LDA gives a (110)-oriented rock-salt MgO/BeO superlattice (repeating sequence of 3 then 1 cation planes, unstressed cell) (remark: not checked against measurements) an energy ΔE relative to a phase-separated mixture of 0.75 MgO (B1) and 0.25 BeO (B4) of 263.8 meV per formula unit.
LDA predicts that a (111)-oriented rock-salt MgO/BeO superlattice (repeating sequence of 3 then 1 cation planes, unstressed cell) (remark: not checked against measurements; the rock-salt cell is probably only metastable) has an energy ΔE relative to a phase-separated mixture of 0.75 MgO (B1) and 0.25 BeO (B4) of 268.4 meV per formula unit.